First-principles data

## Rh3Ge (space group I4/mcm)
r2SCAN results
remark: metallic, and in good metals electrons carry most of the heat
bulk-to-shear modulus ratio: 3.01
longitudinal sound velocity v_L: 5.50 km s⁻¹
speed of sound (transverse waves): 2.64 km s⁻¹
average acoustic velocity: 2.97 km s⁻¹
Θ_D: 367 K
κ_min: 1.0 W/m·K